First-principles data

Crystal; Theory; Density [g/cm³]; Mean distance to the nearest neighbour [Å]; Lattice constant a [Å]; Lattice constant c [Å]; Mean distance from the Nb site to its first shell of neighbours [Å]; experimental value
omega-phase niobium metal; PBEsol; 8.671; 2.650; 4.823; 2.650; 2.961; Nb (bc cubic, Im-3m): density 8.57 g/cm³ (293 K)